Simulation summary

Compound; Symmetry; Method; Remark; ΔHf [eV atom⁻¹]; lab value
Y4AgIn; P4/mmm; LDA; doubtful: it includes the strain energy of another functional's geometry; -0.25; -
TiNiAl6; C2; r2SCAN+rVV10; doubtful: it includes the strain energy of another functional's geometry; -0.31; -
Ge3Te4; C2/m; r2SCAN+SOC; doubtful: it includes the strain energy of another functional's geometry; 0.02; -
Ba3CaRu2O9; P6_3/mmc; SevenNet-0 (machine-learned potential); not the ground state; -2.11; -
ZrHfS3Te; Cm; LDA; doubtful: it includes the strain energy of another functional's geometry; -1.59; -
FeAsSe; P2_1/c; r²SCAN; -; -0.22; -
CdSe (cadmium selenide); P4_2/mnm; HSE06; -; -0.72; CdSe (α, P63mc): formation enthalpy -146.8 kJ/mol (298.15 K, Knudsen/torsion effusion)
Pb4Sn2Mg2Te7S; P1; PBEsol; -; -0.48; -
Ba2ZrTiO6; Fm-3m; SevenNet-0+D3(BJ) (machine-learned potential); -; -3.29; -
Sc3Hf; Pmmn; MACE-MPA-0 (machine-learned potential); -; 0.01; -
YRhPO; P4/nmm; r²SCAN; -; -2.27; -
Y3MnAl3Si2; P-62m; r²SCAN; "not the ground state; doubtful: it includes the strain energy of another functional's geometry"; -0.66; -
Y8Si3Ge5O28; P1; LAK; doubtful: it includes the strain energy of another functional's geometry; -3.15; -
TiTaMo2; Cmcm; PET-OMAD-S (machine-learned potential); -; -0.11; -
NbMo4WCN5; Pm; HSE06; -; -0.42; -
Cs2PdAuO4; Amm2; BLYP; doubtful: it includes the strain energy of another functional's geometry; -0.95; -